In2(BF4)F (Pnnm)
functional: r²SCAN
volume per atom: 16.9 Å3/atom

ordered BiIn0.5Al0.5Se3 (R3m)
functional: optB86b-vdW
crystal density: 6.57 g/cm^3
ΔE vs. competing phases: 44 meV per atom